Computed values

We ran HSE06 on ruthenium in an interstitial position (Ru_i) in silicon-I (charge +1, spin 1/2, about D2d symmetry, nucleus: Ru with 10 Si at 2.44 to 2.77 Å, part of the defect and with the most spin) and found that its ∫(ρ↑ − ρ↓) dV over the atom's Voronoi cell is 0.600 electrons, its spin-up minus spin-down s occupation in the atom's PAW sphere is 0.002 electrons and its d-orbital spin population in the atom's PAW sphere is 0.566 electrons. When silicon-site zinc (Zn_Si) in 4H-silicon carbide (4H polytype, charge -1, spin 1/2, on the hexagonal site of Si, about Cs symmetry, nucleus: Si with 4 C at 1.86 to 1.90 Å, 1.86 Å from the atom with the most spin, mean of 2 alike) is calculated with HSE06, the ∫(ρ↑ − ρ↓) dV over the atom's Voronoi cell is 0.005 electrons, the spin-up minus spin-down s occupation in the atom's PAW sphere is -0.003 electrons, the p-orbital spin population in the atom's PAW sphere is -0.005 electrons and the d-orbital spin population in the atom's PAW sphere is 0.009 electrons. When the nitrogen-vacancy pair (N_O–Va_O) in ferroelectric orthorhombic hafnium oxide (charge 0, spin 1/2, on the O site with 3 Hf at a mean 2.10 Å and the O site with 4 Hf at a mean 2.18 Å, about C1 symmetry, nucleus: Hf with 5 O at 2.08 to 2.19 Å and 1 N at 2.12 Å, 3.92 Å from the atom with the most spin) is calculated with HSE06 (remark: the electron may be partly the host's own), the ∫(ρ↑ − ρ↓) dV over the atom's Voronoi cell is 0.161 electrons, the spin-up minus spin-down s occupation in the atom's PAW sphere is 0.002 electrons, the p-orbital spin population in the atom's PAW sphere is 0.004 electrons and the d-orbital spin population in the atom's PAW sphere is 0.061 electrons. When silicon-site gold (Au_Si) in alpha-quartz silica (#154) (charge 0, spin 1/2, about C1 symmetry, nucleus: Si with 4 O at 1.60 to 1.65 Å, 4.81 Å from the atom with the most spin) is calculated with PBEsol on HSE06 geometries, the ∫(ρ↑ − ρ↓) dV over the atom's Voronoi cell is 0.001 electrons.